Q: What does r2SCAN+rVV10 give for the Cl-capped Ge(100)-(2×1) dimer surface, one Cl per dimer atom, after F substitution of 1.6 Cl per square nanometre (A = 1.28 nm² per surface cell) (remark: from a provisional projection)?
A: The baseline mean ICOHP per surviving Ge–Ge back bond, prior to modification, surface Ge that goes on to bond 1 added F is -4.98 eV and the mean ICOHP of remaining germanium–germanium back bonds after the modification at surface Ge attached to 1 added F is -5.08 eV.